Compound  System  Functional  Result
alpha-aluminum(III) oxide  Ta on the Al site (TaAl), charge +1, spin 1/2, about C1 symmetry, nucleus: Al with 6 O at 1.84 to 1.99 Å, 3.54 Å from the atom with the most spin  PBEsol on HSE06 geometries  ²⁷Al quadrupolar coupling constant -3.37 MHz; spin density integrated over the atom's Voronoi cell 0.007 electrons
wurtzite aluminium nitride  O–Zr complex (ON–ZrAl), charge +1, spin 1/2, about Cs symmetry, nucleus: Al with 4 N at 1.87 to 1.90 Å, 3.3 Å from the atom with the most spin  HSE06  ²⁷Al quadrupolar coupling constant -2.16 MHz; asymmetry of the EFG tensor 0.53; spin density integrated over the atom's Voronoi cell 0.015 electrons; net s-electron spin within the atom's projector augmented-wave sphere 0.002 electrons; p-orbital spin population in the atom's PAW sphere 0.003 electrons; integrated d spin density inside the atomic PAW sphere 0.002 electrons